We ran r2SCAN+rVV10 on InPrRb2Cl6 [P2_1/c] (remark: with a line 68% as strong at 113 cm⁻¹) and found that its strongest Raman mode frequency is 256 1/cm.